| formula | space group | method | result |
|---|---|---|---|
| Fe3Mo5N8 | C2/m | DFT (r2SCAN) | plasma frequency 2.11 eV; square root of the mean-square Fermi velocity 2.97 ×10⁵ m/s; ρ·λ 38.4 ×10⁻¹⁶ Ω m²; lowest plasma frequency ω_p 0.82 eV; maximum Drude plasma frequency 3.42 eV; best-axis ρλ 15.8 ×10⁻¹⁶ Ω m² |
| ScB2C2 | Pbam | DFT (r2SCAN) | plasma frequency 4.40 eV; square root of the mean-square Fermi velocity 6.14 ×10⁵ m/s; ρ·λ 16.5 ×10⁻¹⁶ Ω m²; lowest plasma frequency ω_p 3.64 eV; maximum Drude plasma frequency 5.56 eV; best-axis ρλ 10.5 ×10⁻¹⁶ Ω m² |
| ScPd2ZnAl2 | P-3m1 | DFT (r2SCAN) | plasma frequency 5.48 eV; square root of the mean-square Fermi velocity 6.62 ×10⁵ m/s; ρ·λ 11.2 ×10⁻¹⁶ Ω m²; lowest plasma frequency ω_p 4.88 eV; maximum Drude plasma frequency 5.75 eV; best-axis ρλ 10.3 ×10⁻¹⁶ Ω m² |
| Sr3Rh3Zn | Cmcm | DFT (r2SCAN) | plasma frequency 2.43 eV; square root of the mean-square Fermi velocity 3.58 ×10⁵ m/s; ρ·λ 33.1 ×10⁻¹⁶ Ω m²; lowest plasma frequency ω_p 1.71 eV; maximum Drude plasma frequency 2.89 eV; best-axis ρλ 22.5 ×10⁻¹⁶ Ω m² |
| Sc4Rh3Pd | P4/mmm | DFT (r2SCAN) | plasma frequency 4.63 eV; square root of the mean-square Fermi velocity 5.99 ×10⁵ m/s; ρ·λ 14.6 ×10⁻¹⁶ Ω m²; lowest plasma frequency ω_p 3.65 eV; maximum Drude plasma frequency 6.14 eV; best-axis ρλ 9.28 ×10⁻¹⁶ Ω m² |
| YAu7Al5 | Imm2 | DFT (r2SCAN) | plasma frequency 3.66 eV; square root of the mean-square Fermi velocity 6.10 ×10⁵ m/s; ρ·λ 23.9 ×10⁻¹⁶ Ω m²; lowest plasma frequency ω_p 3.22 eV; maximum Drude plasma frequency 4.24 eV; best-axis ρλ 19.2 ×10⁻¹⁶ Ω m² |
| Ba2Zn4GaSn3 | P-4m2 | DFT (r2SCAN) | plasma frequency 3.77 eV; square root of the mean-square Fermi velocity 6.92 ×10⁵ m/s; ρ·λ 26.8 ×10⁻¹⁶ Ω m²; lowest plasma frequency ω_p 2.00 eV; maximum Drude plasma frequency 4.40 eV; best-axis ρλ 20.7 ×10⁻¹⁶ Ω m² |
| CaNi4Cu | F-43m | DFT (r2SCAN) | plasma frequency 3.59 eV; square root of the mean-square Fermi velocity 3.06 ×10⁵ m/s; ρ·λ 12.8 ×10⁻¹⁶ Ω m²; transport spin polarization P_t -4 % |